{"compound": "orthorhombic Mg5Au2", "space_group": "Ibam", "system": "197Au Mössbauer resonance", "method": "DFT (r2SCAN)", "QS(Au) [mm/s]": -0.73, "EFG Vzz (Au) [×10²¹ V/m²]": -6.88, "quadrupole asymmetry parameter for gold": 0.05}
{"compound": "tetragonal Ga2GeSe", "space_group": "I-42d", "method": "DFT (r2SCAN)", "rms atomic displacement of gallium per Cartesian direction at 298 K [Å]": 0.103, "rms atomic displacement of germanium per Cartesian direction at 298 K [Å]": 0.095, "rms atomic displacement of selenium per Cartesian direction at 298 K [Å]": 0.091}
{"compound": "monoclinic FeSbO2F2", "space_group": "C2/c", "method": "r2SCAN+SOC", "orbital magnetic moment of iron with spins along [401] [μ_B]": 0.013, "Fe orbital moment for magnetization along [0.06 0 1] [μ_B]": 0.017}
{"compound": "tetragonal CaLa4Zn", "space_group": "P4/mmm", "method": "DFT (r2SCAN)", "absolute value of eQV_zz/h at the zinc nucleus [MHz]": 4.56, "maximum zinc nuclear quadrupole resonance (NQR) frequency [MHz]": 1.33}